[rev-vdW-DF2] SiF2 adsorbed on W(110): minimum bond length from adsorbed-species silicon to surface tungsten = 2.52 Å, minimum bond length from adsorbed-species fluorine to surface tungsten = 2.40 Å, maximum F-Si bond length within the adsorbate = 1.72 Å